Simulation summary

HSE06@PBE run on GaAl2N3 (space group P3m1), (11-20) surface, 7.8 Å film finished: electron affinity χ = 3.15 eV